DFT results

| Formula | Symmetry | System | Method | Remark | Result |
|---|---|---|---|---|---|
| Nb substituting for one Co atom at a depth of 0.1 Å in Co/Si-terminated CoSi(100) | - | - | rev-vdW-DF2 | this method missed its lab check on pure metals | energy change on moving the impurity to this site from an equivalent site 4.3 Å below the surface -1.42 eV |
| silicon carbide (SiC) | P63mc | one O atom replacing one C atom at the (5,3)-type triple Shockley SF on (0001), 4H stacking, Zhdanov indices ordered towards the Si face, total charge 0 e | r²SCAN (VASP) | not checked against measurements; a lower structure may be missing | E_seg (site nearest the SF plane vs. bulk k site, negative = bound) -0.118 eV; segregation energy at the most favorable site near the fault (relative to the bulk cubic site, negative if bound) -0.403 eV |
| titanium (Ti) | P63/mmc | substitutional Au on the Ti site at the maximum of the generalized stacking fault energy (GSFE) curve for 1/3[-12-10] slip on the (10-10) plane | r2SCAN | not checked against measurements; this method probably overstates the magnetism | segregation energy at the site closest to the fault plane (negative = bound) -0.110 eV; minimum segregation energy among sites near the fault, negative if attractive -0.323 eV |
| boron phosphide (BP) | F-43m | tin on a phosphorus site at a coherent twin boundary (CTB) on (111), twinned by rotation, not reflection, net charge -1 | r²SCAN (VASP) | not checked against measurements; uncertain by about 0.005 eV from the potential step across the fault | dopant segregation energy at the site closest to the fault plane, taken from the side of the polar fault with the lower dopant energy, negative values meaning segregation is favored -0.164 eV |
| CdSe | P63mc | Ag on Cd's site at the I2 stacking fault on (0001), charge -1 | PBEsol on rescaled r²SCAN geometries (VASP) | not checked against measurements; uncertain by about 0.01 eV from the potential step across the fault | dopant segregation energy at the site closest to the fault plane, taken from the side of the polar fault with the lower dopant energy, negative values meaning segregation is favored 0.010 eV; dopant segregation energy at the most favorable site near the fault, taken from the side of the polar fault with the lower dopant energy, negative values meaning segregation is favored -0.003 eV |
| rhenium (Re) | P63/mmc | H interstitial at the (0001) I2 stacking fault | r2SCAN | not checked against measurements | defect–fault interaction energy at the energetically preferred fault site, negative if attractive 0.133 eV; minimum segregation energy among sites near the fault, negative if attractive 0.070 eV |
| C_Al in NiAl(100) (Al termination, depth 2.9 Å) | - | - | r²SCAN+rVV10 on rescaled rev-vdW-DF2 geometries | the same calculation in rev-vdW-DF2 missed its lab check on pure metals; metastable, as a structure with a displaced host atom lies lower; reference state: a host atom moved far off its site; reference state: metastable, as a structure with a displaced host atom lies lower | energy change on moving the impurity to this site from an equivalent site 5.7 Å below the surface -0.32 eV |
| Co in place of one N atom in the top plane of the TiN(100) surface | - | Co relaxes off the site | RPBE on rescaled rev-vdW-DF2 geometries | the same calculation in rev-vdW-DF2 missed its lab check on pure metals; a lower state may have been missed; reference state: a lower magnetic state may have been missed | energy change on moving the impurity to this site from an equivalent site 4.3 Å below the surface -1.61 eV |
| silver (Ag) | Fm-3m | tellurium on a silver site at a coherent twin boundary (CTB) on (111) | PBEsol on rescaled r²SCAN geometries (VASP) | not checked against measurements | segregation energy at the site closest to the fault plane (negative = bound) -0.047 eV |
| gold (Au) | Fm-3m | silicon on a gold site at a coherent twin boundary (CTB) on (111) | PBEsol on rescaled r²SCAN geometries (VASP) | not checked against measurements | segregation energy at the site closest to the fault plane (negative = bound) -0.038 eV |